{"compound": "NbAs", "space_group": "I4₁md", "system": "freestanding 1.77-nm-thick (001)-oriented thin film, 12 atomic layers, unlike faces with the top one Nb-terminated, 300 K, current along the more conductive in-plane <100> axis", "method": "PBEsol on rescaled r2SCAN geometries", "remark": "not checked against measurements", "ballistic conductance per width G/W at -0.2 eV relative to the Fermi level [G₀/nm]": 9.81, "ballistic conductance per width G/W at -0.1 eV relative to the Fermi level [G₀/nm]": 8.71, "ballistic conductance per width G/W at +0.1 eV relative to the Fermi level [G₀/nm]": 5.85, "ballistic conductance per width G/W at +0.2 eV relative to the Fermi level [G₀/nm]": 5.29}
{"compound": "CoSi", "space_group": "P2₁3", "system": "freestanding 1.75-nm-thick (100)-oriented thin film, 32 atomic layers, both faces Co/Si-terminated and cut 0.87 Å above the next Co/Si layer, 300 K, current along the more conductive in-plane <100> axis", "method": "RPBE on rescaled r2SCAN geometries", "remark": "not checked against measurements; functionals differ widely on its moments", "ballistic conductance per width G/W at -0.2 eV relative to the Fermi level [G₀/nm]": 6.33, "ballistic conductance per width G/W at -0.1 eV relative to the Fermi level [G₀/nm]": 5.45, "ballistic conductance per width G/W at +0.1 eV relative to the Fermi level [G₀/nm]": 5.01, "ballistic conductance per width G/W at +0.2 eV relative to the Fermi level [G₀/nm]": 4.85}
{"compound": "AlPt", "space_group": "P2₁3", "system": "freestanding 0.24-nm-thick (100)-oriented thin film, 2 atomic layers, both faces Al/Pt-terminated and cut 0.92 Å above the next Al/Pt layer, 300 K, current along the more conductive in-plane <100> axis", "method": "PBEsol + non-self-consistent spin-orbit coupling on rescaled r2SCAN geometries", "remark": "not checked against measurements", "ballistic conductance per width G/W at -0.2 eV relative to the Fermi level [G₀/nm]": 3.85, "ballistic conductance per width G/W at -0.1 eV relative to the Fermi level [G₀/nm]": 3.93, "ballistic conductance per width G/W at +0.1 eV relative to the Fermi level [G₀/nm]": 4.04, "ballistic conductance per width G/W at +0.2 eV relative to the Fermi level [G₀/nm]": 4.08}
{"compound": "MoSi₂", "space_group": "I4/mmm", "system": "freestanding 1.95-nm-thick (001)-oriented thin film, 15 atomic layers, both faces Si-terminated and cut 1.29 Å above the next Mo layer, 300 K, current along [010]", "method": "PBEsol + non-self-consistent spin-orbit coupling on rescaled r2SCAN geometries", "remark": "not checked against measurements", "ballistic conductance per unit width [G₀/nm]": 5.33, "Sharvin conductance per unit cross section GSh/A [×10¹⁵ S/m²]": 0.212, "bulk-normalized ballistic conductance per area": 1.81, "conductivity normalised by its bulk value at the same constant τ": 1.55}
{"compound": "WC", "space_group": "P-6m2", "system": "freestanding 1.17-nm-thick (11-20)-oriented thin film, 8 atomic layers, 300 K, current along [1-100]", "method": "PBEsol + non-self-consistent spin-orbit coupling on rescaled r2SCAN geometries", "remark": "not checked against measurements; functionals differ widely on its moments", "ballistic conductance per width G/W at -0.2 eV relative to the Fermi level [G₀/nm]": 4.07, "ballistic conductance per width G/W at -0.1 eV relative to the Fermi level [G₀/nm]": 3.99, "ballistic conductance per width G/W at +0.1 eV relative to the Fermi level [G₀/nm]": 5.31, "ballistic conductance per width G/W at +0.2 eV relative to the Fermi level [G₀/nm]": 5.99}
{"compound": "ScAl₃", "space_group": "Pm-3m", "system": "freestanding 0.43-nm-thick (110)-oriented thin film, 3 atomic layers, both faces Al-terminated, 300 K, current along [001]", "method": "PBEsol on rescaled r2SCAN geometries", "remark": "not checked against measurements; functionals differ widely on its moments", "ballistic conductance per unit width [G₀/nm]": 4.68, "Sharvin conductance per unit cross section GSh/A [×10¹⁵ S/m²]": 0.839, "bulk-normalized ballistic conductance per area": 1.44, "conductivity normalised by its bulk value at the same constant τ": 1.05}
{"compound": "Co", "space_group": "P63/mmc", "system": "free-standing 0.49 nm thick (11-20) film, 4 atomic layers, 300 K, current along [0001]", "method": "PBEsol", "remark": "not checked against measurements", "ballistic conductance per width G/W at -0.2 eV relative to the Fermi level [G₀/nm]": 7.98, "ballistic conductance per width G/W at -0.1 eV relative to the Fermi level [G₀/nm]": 7.13, "ballistic conductance per width G/W at +0.1 eV relative to the Fermi level [G₀/nm]": 7.62, "ballistic conductance per width G/W at +0.2 eV relative to the Fermi level [G₀/nm]": 7.37}
{"compound": "Ir", "space_group": "Fm-3m", "system": "freestanding 1.16-nm-thick (100)-oriented thin film, 6 atomic layers, with 6.7 Cl atoms/nm² adsorbed in an ordered layer on the top face, 300 K, current along [011]", "method": "PBEsol + non-self-consistent spin-orbit coupling on rescaled r2SCAN geometries", "remark": "not checked against measurements", "ballistic conductance per width G/W at -0.2 eV relative to the Fermi level [G₀/nm]": 17.9, "ballistic conductance per width G/W at -0.1 eV relative to the Fermi level [G₀/nm]": 16.8, "ballistic conductance per width G/W at +0.1 eV relative to the Fermi level [G₀/nm]": 16.7, "ballistic conductance per width G/W at +0.2 eV relative to the Fermi level [G₀/nm]": 16.7}
{"compound": "NiSi", "space_group": "Pnma", "system": "freestanding 1.17-nm-thick (010)-oriented thin film, 7 atomic layers, 300 K, current along [001]", "method": "r²SCAN", "remark": "not checked against measurements", "ballistic conductance per width G/W at -0.2 eV relative to the Fermi level [G₀/nm]": 7.25, "ballistic conductance per width G/W at -0.1 eV relative to the Fermi level [G₀/nm]": 6.66, "ballistic conductance per width G/W at +0.1 eV relative to the Fermi level [G₀/nm]": 6.78, "ballistic conductance per width G/W at +0.2 eV relative to the Fermi level [G₀/nm]": 7.03}
{"compound": "AlRu", "space_group": "Pm-3m", "system": "freestanding 0.78-nm-thick (111)-oriented thin film, 9 atomic layers, both faces Al-terminated, 300 K, current along [10-1]", "method": "PBEsol on rescaled r2SCAN geometries", "remark": "not checked against measurements", "ballistic conductance per width G/W at -0.2 eV relative to the Fermi level [G₀/nm]": 7.46, "ballistic conductance per width G/W at -0.1 eV relative to the Fermi level [G₀/nm]": 6.39, "ballistic conductance per width G/W at +0.1 eV relative to the Fermi level [G₀/nm]": 5.43, "ballistic conductance per width G/W at +0.2 eV relative to the Fermi level [G₀/nm]": 6.46}
{"compound": "NiSi2", "space_group": "Fm-3m", "system": "free-standing 0.38 nm thick (110) film, 2 atomic layers, 300 K, current along [1-10]", "method": "PBEsol on rescaled r2SCAN geometries", "remark": "not checked against measurements", "ballistic conductance per unit width [G₀/nm]": 2.45, "Sharvin conductance per unit cross section GSh/A [×10¹⁵ S/m²]": 0.497, "bulk-normalized ballistic conductance per area": 0.852, "conductivity normalised by its bulk value at the same constant τ": 0.648}
{"compound": "Rh", "space_group": "Fm-3m", "system": "freestanding 0.67-nm-thick (110)-oriented thin film, 5 atomic layers, with 9.8 F atoms/nm² adsorbed in an ordered layer on the top face, 300 K, current along [001]", "method": "r²SCAN", "remark": "not checked against measurements; magnetic here, unlike the bulk, perhaps spuriously; functionals differ widely on its moments", "ballistic conductance per unit width [G₀/nm]": 8.88, "Sharvin conductance per unit cross section GSh/A [×10¹⁵ S/m²]": 1.02, "bulk-normalized ballistic conductance per area": 0.430, "conductivity normalised by its bulk value at the same constant τ": 0.184, "G↑/(G↑ + G↓) in the ballistic limit (↑ = majority spin) [%]": 60, "ballistic conductance normalised by that of the bare film for the same transport direction": 0.658}
{"compound": "PtSi", "space_group": "Pnma", "system": "freestanding 0.6-nm-thick (001)-oriented thin film, 8 atomic layers, both faces Si-terminated and cut 0.66 Å above the next Pt layer, 300 K, current along [010]", "method": "r²SCAN", "remark": "not checked against measurements", "ballistic conductance per unit width [G₀/nm]": 6.84, "Sharvin conductance per unit cross section GSh/A [×10¹⁵ S/m²]": 0.890, "bulk-normalized ballistic conductance per area": 2.07, "conductivity normalised by its bulk value at the same constant τ": 1.79}
{"compound": "Mo", "space_group": "Im-3m", "system": "freestanding 3-nm-thick (111)-oriented thin film, 33 atomic layers, 300 K, current along [1-21]", "method": "PBEsol on rescaled r2SCAN geometries", "remark": "not checked against measurements", "ballistic conductance per width G/W at -0.2 eV relative to the Fermi level [G₀/nm]": 21.7, "ballistic conductance per width G/W at -0.1 eV relative to the Fermi level [G₀/nm]": 22.0, "ballistic conductance per width G/W at +0.1 eV relative to the Fermi level [G₀/nm]": 20.2, "ballistic conductance per width G/W at +0.2 eV relative to the Fermi level [G₀/nm]": 21.9}
{"compound": "MoP", "space_group": "P-6m2", "system": "freestanding 1.12-nm-thick (10-10)-oriented thin film, 8 atomic layers, unlike faces with the top one P-terminated, with 9.7 H atoms/nm² adsorbed in an ordered layer on the top face, 300 K, current along [0001]", "method": "PBEsol on rescaled r2SCAN geometries", "remark": "not checked against measurements", "ballistic conductance per width G/W at -0.2 eV relative to the Fermi level [G₀/nm]": 9.58, "ballistic conductance per width G/W at -0.1 eV relative to the Fermi level [G₀/nm]": 7.61, "ballistic conductance per width G/W at +0.1 eV relative to the Fermi level [G₀/nm]": 7.13, "ballistic conductance per width G/W at +0.2 eV relative to the Fermi level [G₀/nm]": 7.96}
{"compound": "TiSi₂", "space_group": "Fddd", "system": "freestanding 1.24-nm-thick (010)-oriented thin film, with a the shortest axis and c the longest, 18 atomic layers, both faces Si-terminated and cut 0.72 Å above the next Ti layer, 300 K, current along [10-1]", "method": "PBEsol on rescaled r2SCAN geometries", "remark": "not checked against measurements", "ballistic conductance per width G/W at -0.2 eV relative to the Fermi level [G₀/nm]": 8.32, "ballistic conductance per width G/W at -0.1 eV relative to the Fermi level [G₀/nm]": 7.77, "ballistic conductance per width G/W at +0.1 eV relative to the Fermi level [G₀/nm]": 6.94, "ballistic conductance per width G/W at +0.2 eV relative to the Fermi level [G₀/nm]": 6.21}
{"compound": "Au", "space_group": "Fm-3m", "system": "freestanding 1.91-nm-thick (111)-oriented thin film, 8 atomic layers, 300 K, current along [10-1]", "method": "PBEsol + non-self-consistent spin-orbit coupling on rescaled r2SCAN geometries", "remark": "not checked against measurements", "ballistic conductance per unit width [G₀/nm]": 22.7, "Sharvin conductance per unit cross section GSh/A [×10¹⁵ S/m²]": 0.931, "bulk-normalized ballistic conductance per area": 1.02, "conductivity normalised by its bulk value at the same constant τ": 0.964}
{"compound": "TiAl₃", "space_group": "I4/mmm", "system": "freestanding 0.64-nm-thick (001)-oriented thin film, D022 structure, 3 atomic layers, both faces Al-terminated, 300 K, current along [010]", "method": "PBEsol on rescaled r2SCAN geometries", "remark": "not checked against measurements", "ballistic conductance per unit width [G₀/nm]": 5.00, "Sharvin conductance per unit cross section GSh/A [×10¹⁵ S/m²]": 0.604, "bulk-normalized ballistic conductance per area": 1.10, "conductivity normalised by its bulk value at the same constant τ": 1.02}
{"compound": "CoAl", "space_group": "Pm-3m", "system": "free-standing 0.8 nm thick (110) film, 4 atomic layers, with 8.9 H atoms/nm² adsorbed in an ordered layer on the top face, 300 K, current along [001]", "method": "r2SCAN on rescaled PBEsol geometries", "remark": "not checked against measurements", "ballistic conductance per unit width [G₀/nm]": 7.95, "Sharvin conductance per unit cross section GSh/A [×10¹⁵ S/m²]": 0.772, "bulk-normalized ballistic conductance per area": 1.85, "conductivity normalised by its bulk value at the same constant τ": 1.38, "ballistic conductance normalised by that of the bare film for the same transport direction": 0.877}
{"compound": "AlMo₃", "space_group": "Pm-3n", "system": "freestanding 0.68-nm-thick (100)-oriented thin film, 5 atomic layers, both faces Al/Mo-terminated, 300 K, current along the less conductive in-plane <100> axis", "method": "PBEsol + non-self-consistent spin-orbit coupling on rescaled r2SCAN geometries", "remark": "not checked against measurements; functionals differ widely on its moments", "ballistic conductance per width G/W at -0.2 eV relative to the Fermi level [G₀/nm]": 6.06, "ballistic conductance per width G/W at -0.1 eV relative to the Fermi level [G₀/nm]": 5.61, "ballistic conductance per width G/W at +0.1 eV relative to the Fermi level [G₀/nm]": 5.40, "ballistic conductance per width G/W at +0.2 eV relative to the Fermi level [G₀/nm]": 5.54}
{"compound": "Os", "space_group": "P63/mmc", "system": "free-standing 0.86 nm thick (0001) film, 4 atomic layers, 300 K, current along [11-20]", "method": "PBEsol on rescaled r2SCAN geometries", "remark": "not checked against measurements", "ballistic conductance per width G/W at -0.2 eV relative to the Fermi level [G₀/nm]": 17.6, "ballistic conductance per width G/W at -0.1 eV relative to the Fermi level [G₀/nm]": 16.6, "ballistic conductance per width G/W at +0.1 eV relative to the Fermi level [G₀/nm]": 16.6, "ballistic conductance per width G/W at +0.2 eV relative to the Fermi level [G₀/nm]": 17.7}
{"compound": "CoSi₂", "space_group": "Fm-3m", "system": "freestanding 1.88-nm-thick (110)-oriented thin film, 10 atomic layers, 300 K, current along [1-10]", "method": "RPBE on rescaled r2SCAN geometries", "remark": "not checked against measurements", "ballistic conductance per unit width [G₀/nm]": 15.9, "Sharvin conductance per unit cross section GSh/A [×10¹⁵ S/m²]": 0.648, "bulk-normalized ballistic conductance per area": 0.827, "conductivity normalised by its bulk value at the same constant τ": 0.709}
{"compound": "Cu", "space_group": "Fm-3m", "system": "freestanding 1.24-nm-thick (111)-oriented thin film, 6 atomic layers, with 9 H atoms/nm² adsorbed in an ordered layer on the top face, 300 K, current along [1-21]", "method": "RPBE on rescaled r2SCAN geometries", "remark": "not checked against measurements", "ballistic conductance per width G/W at -0.2 eV relative to the Fermi level [G₀/nm]": 13.3, "ballistic conductance per width G/W at -0.1 eV relative to the Fermi level [G₀/nm]": 13.8, "ballistic conductance per width G/W at +0.1 eV relative to the Fermi level [G₀/nm]": 13.4, "ballistic conductance per width G/W at +0.2 eV relative to the Fermi level [G₀/nm]": 13.4}
{"compound": "AlNi", "space_group": "Pm-3m", "system": "freestanding 3.04-nm-thick (110)-oriented thin film, 15 atomic layers, with 8.6 H atoms/nm² adsorbed in an ordered layer on the top face, 300 K, current along [001]", "method": "r²SCAN", "remark": "not checked against measurements", "ballistic conductance per unit width [G₀/nm]": 32.6, "Sharvin conductance per unit cross section GSh/A [×10¹⁵ S/m²]": 0.832, "bulk-normalized ballistic conductance per area": 0.842, "conductivity normalised by its bulk value at the same constant τ": 0.692, "ballistic conductance normalised by that of the bare film for the same transport direction": 0.883}